r2SCAN+rVV10 predicts that Ba₂BiFeS₅ (Pnma) has an energy above the convex hull of 0.0 meV/atom, an E_coh per atom of 4.49 eV/atom, a crystal density of 4.89 g/cm3 and a spin-orbit-corrected formation energy per atom of -1.420 eV/atom.
r²SCAN predicts that Li4(BH4)(NH2)3 (I213) has an energy above the convex hull of 5 meV/atom, an E_coh per atom of 3.30 eV/atom and a crystal density of 1.05 g/cm3.
r²SCAN gives Li₂Ta₄O₁₁ (R3̄c) an energy above the convex hull of 31 meV/atom, an E_coh per atom of 6.88 eV/atom, a crystal density of 7.43 g/cm3 and a spin-orbit-corrected formation energy per atom of -2.977 eV/atom.
r²SCAN predicts that TlH₅P₂O₈ (C2/c) has an energy above the convex hull of 0.0 meV/atom, an E_coh per atom of 4.35 eV/atom, a crystal density of 3.56 g/cm3 and a spin-orbit-corrected formation energy per atom of -1.631 eV/atom.